thermal ALD of Al3Ti on Al-terminated Al3Ti(110) from Ti(N(CH3)2)3Cp, then AlH(CH3)2, doses: 10 Pa for 2 s then 100 Pa for 10 s, with 5 s purges
functional: a mean-field microkinetic model on optB88-vdW//rev-vdW-DF2 (worse than guessing on published processes)
remark: this model missed its lab check; the model has no sink for the precursor's carbon, so any that stays limits growth; the cycles deposit an excess of the co-reactant's metal, with solid AlN favoured; the co-reactant alone keeps depositing its own metal
net Al atom uptake per ALD cycle at 200 °C: 20000 atoms/nm²
net Ti atom uptake per ALD cycle at 200 °C: 0.00 atoms/nm²
net Al atom uptake per ALD cycle at 300 °C: 290000 atoms/nm²
net Ti atom uptake per ALD cycle at 300 °C: 0.00 atoms/nm²
net Al atom uptake per ALD cycle at 400 °C: 52000 atoms/nm²
net Ti atom uptake per ALD cycle at 400 °C: 0.00 atoms/nm²

thermal ALD of Al3Ta on Al-terminated Al3Ta(110) from Ta((CH3)3CN)(N(CH3)2)3, then Al(CH3CH(CH2)CH3)3, doses: 10 Pa for 2 s then 100 Pa for 10 s, with 5 s purges
functional: a mean-field microkinetic model on rev-vdW-DF2 (worse than guessing on published processes)
remark: this model missed its lab check; growth from the precursor alone may be false; the model has no sink for the precursor's carbon, so any that stays limits growth; saturation is unsure, as dense layers rebuild the surface; the cycles deposit an excess of the co-reactant's metal, off the film's composition; the co-reactant alone keeps depositing its own metal
net Al atom uptake per ALD cycle at 400 °C: 7e+06 atoms/nm²
net Ta atom uptake per ALD cycle at 400 °C: 3.1 atoms/nm²

Ru(CO)<sub>5</sub>/Al(CH<sub>3</sub>)<sub>3</sub>/H<sub>2</sub> thermal ALD of RuAl (dosed in that order) on Al-terminated RuAl(100), doses: 10 Pa for 2 s then 100 Pa for 10 s then 100 Pa for 10 s, with 5 s purges
functional: a mean-field microkinetic model on RPBE//rev-vdW-DF2 (worse than guessing on published processes)
remark: this model missed its lab check; growth from the precursor alone may be false; the model has no sink for the precursor's carbon, so any that stays limits growth; no growth of RuAl, with solid C favoured; that may be false, as this functional puts deposition too far uphill; not yet steady
net Al atom uptake per ALD cycle at 300 °C: 0.023 atoms/nm²
net Ru atom uptake per ALD cycle at 300 °C: 0.00 atoms/nm²

thermal ALD of Al3Sc on Al/Sc-terminated Al3Sc(111) from Sc(N(CH3)2)3, then Al(CH3)3, then H2, doses: 10 Pa for 2 s then 100 Pa for 10 s then 100 Pa for 10 s, with 5 s purges
functional: a mean-field microkinetic model on rev-vdW-DF2 (worse than guessing on published processes)
remark: this model missed its lab check; growth from the precursor alone may be false; the model has no sink for the precursor's carbon, so any that stays limits growth; saturation is unsure, as dense layers rebuild the surface; no growth of Al3Sc, with solid ScN favoured; that may be false, as this functional puts deposition too far uphill; not yet steady
net Al atom uptake per ALD cycle at 200 °C: 0.00 atoms/nm²
net Sc atom uptake per ALD cycle at 200 °C: 0.00 atoms/nm²

thermal ALD of CuAl2 on Al-terminated θ-CuAl2(001) from [CuCl]3, then AlI3, then H2, doses: 10 Pa for 2 s then 100 Pa for 10 s then 100 Pa for 10 s, with 5 s purges
functional: a mean-field microkinetic model on RPBE//rev-vdW-DF2 (worse than guessing on published processes)
remark: this model missed its lab check; growth from the precursor alone may be false; saturation is unsure, as dense layers rebuild the surface; self-limited growth, off the film's composition
net Al atom uptake per ALD cycle at 100 °C: 0.00 atoms/nm²
net Cu atom uptake per ALD cycle at 100 °C: 2.8 atoms/nm²
net Al atom uptake per ALD cycle at 200 °C: 0.00 atoms/nm²
net Cu atom uptake per ALD cycle at 200 °C: 3.9 atoms/nm²
net Al atom uptake per ALD cycle at 300 °C: 0.00 atoms/nm²
net Cu atom uptake per ALD cycle at 300 °C: 4.1 atoms/nm²

thermal ALD sequence of Co[MeC(NMe)2]2 and then Al(CH<sub>3</sub>)<sub>3</sub> for CoAl growth on (110)-oriented, Al/Co-terminated CoAl, doses: 10 Pa for 2 s then 100 Pa for 10 s, with 5 s purges, Me-amd: N,N'-dimethylacetamidinate
functional: a mean-field microkinetic model on RPBE//rev-vdW-DF2 (worse than guessing on published processes)
remark: this model missed its lab check; the model has no sink for the precursor's carbon, so any that stays limits growth; the cycles deposit an excess of the co-reactant's metal, with solid C favoured; the co-reactant alone keeps depositing its own metal
net Al atom uptake per ALD cycle at 400 °C: 9.0 atoms/nm²
net Co atom uptake per ALD cycle at 400 °C: 0.00 atoms/nm²

thermal ALD of NiAl on Al/Ni-terminated NiAl(110) from Ni(iPr-dad)2, then Al(C2H5)3, doses: 10 Pa for 2 s then 100 Pa for 10 s, with 5 s purges, iPr-dad: 1,4-diisopropyl-1,4-diazabutadiene
functional: a mean-field microkinetic model on r2SCAN+rVV10//rev-vdW-DF2 (worse than guessing on published processes)
remark: this model missed its lab check; the model has no sink for the precursor's carbon, so any that stays limits growth; no growth of NiAl, with solid AlN favoured; that may be false, as this functional puts deposition too far uphill; not yet steady
net Al atom uptake per ALD cycle at 300 °C: 0.011 atoms/nm²
net Ni atom uptake per ALD cycle at 300 °C: 0.00 atoms/nm²
net Al atom uptake per ALD cycle at 400 °C: 0.088 atoms/nm²
net Ni atom uptake per ALD cycle at 400 °C: 0.00 atoms/nm²

thermal ALD of RhAl on Al/Rh-terminated RhAl(110) from Rh(acac)(CO)2, then AlI3, then H2, doses: 10 Pa for 2 s then 100 Pa for 10 s then 100 Pa for 10 s, with 5 s purges, acac: acetylacetonate
functional: a mean-field microkinetic model on r2SCAN+rVV10//rev-vdW-DF2 (worse than guessing on published processes)
remark: this model missed its lab check; the model has no sink for the precursor's carbon, so any that stays limits growth; saturation is unsure, as dense layers rebuild the surface; self-limited growth, with solid Al2O3 favoured; not yet steady
net Al atom uptake per ALD cycle at 200 °C: 0.59 atoms/nm²
net Rh atom uptake per ALD cycle at 200 °C: 0.59 atoms/nm²

thermal ALD of IrAl on the Al/Ir termination of IrAl(110) with Ir(acac)3 in the first half-cycle and AlH(CH<sub>3</sub>)<sub>2</sub> in the second, doses: 10 Pa for 2 s then 100 Pa for 10 s, with 5 s purges, acac: acetylacetonate
functional: a mean-field microkinetic model on r2SCAN+rVV10//rev-vdW-DF2 (worse than guessing on published processes)
remark: this model missed its lab check; the model has no sink for the precursor's carbon, so any that stays limits growth; the cycles deposit an excess of the co-reactant's metal, with solid C favoured; the co-reactant alone keeps depositing its own metal
net Al atom uptake per ALD cycle at 400 °C: 2.9 atoms/nm²
net Ir atom uptake per ALD cycle at 400 °C: 0.00 atoms/nm²

thermal ALD of TiAl on Al-terminated γ-TiAl(110) from Ti(C6H6)2, then AlCl3, then H2, doses: 10 Pa for 2 s then 100 Pa for 10 s then 100 Pa for 10 s, with 5 s purges
functional: a mean-field microkinetic model on optB88-vdW//rev-vdW-DF2 (worse than guessing on published processes)
remark: this model missed its lab check; the model has no sink for the precursor's carbon, so any that stays limits growth; saturation is unsure, as dense layers rebuild the surface; etching, with solid C favoured; that may be false, as this functional puts deposition too far uphill; the amount may depend on the film's assumed reach
net Al atom uptake per ALD cycle at 400 °C: -7.5 atoms/nm²
net Ti atom uptake per ALD cycle at 400 °C: -7.5 atoms/nm²